{"compound": "Ag1 Ir2 Mg3", "system": "thin (110)-oriented layer, thickness: approx. 11 Å, indexing: ordered cell", "method": "DFT (PBEsol)", "a [Å]": 4.489, "b-axis lattice constant [Å]": 9.237, "mean nearest-neighbour (NN) spacing [Å]": 2.668, "thickness between the outermost atoms [Å]": 9.261}
{"compound": "In1 Sc1 Se2(11-20) slab", "space_group": "R-3m", "system": "film thickness 7.7 Å", "method": "MS2", "remark": "doubtful: it includes the strain energy of another functional's geometry", "surface energy per unit area [J/m2]": 0.57}
{"compound": "Ni5 V3", "space_group": "Pbam", "system": "neutral vacant Ni site (site 1 of 3), 32 atoms per supercell", "method": "r2SCAN meta-GGA", "electronic density of states near the Fermi level (within about 0.4 eV) [states/eV per atom]": 1.012}
{"compound": "wurtzite-derived Zn2PN3", "system": "Se-for-N substitution (next to 1 P), substituted fraction x = 1/18", "method": "vdW-DF-C09", "remark": "doubtful: it includes the strain energy of another functional's geometry", "energy of substitution [eV]": 4.46}